DFT results

Cd2Sn2SbAs3 (C2) was studied in r2SCAN+rVV10, where its formation enthalpy equals -0.1 eV atom⁻¹. Within anisotropic Eliashberg theory in PBEsol, NaHg7 (Fm-3m) (remark: relaxed again to a volume 9% smaller than its try's) is found to have a Tc obtained by solving the anisotropic Eliashberg equations of 3.2 K.